Computed values

Ga$_4$Al$_4$Te$_3$Se$_5$ in #156, neutral Te vacancy (VTe) (site 2 of 3), 48-atom cell, from the pure elements by rVV10 → energy of formation 1.7 eV
Ca$_4$H$_2$F$_2$Br$_3$Cl in #42 by r²SCAN+D3(BJ) → average volume per atom 19 A^3/atom
HfZrTi$_4$N$_6$ in #156, neutral Hf-on-Ti antisite (HfTi) (site 1 of 4), 48-atom cell by r²SCAN → average outward displacement of the defect's nearest neighbors 0.040 Å, greatest distance moved by any host atom 0.056 Å
CsPdBr$_3$(110) surface in #15, 19.0 Å film by N12 (remark: doubtful: it includes the strain energy of another functional's geometry) → γ$_{surf}$ 0.1 J/m^2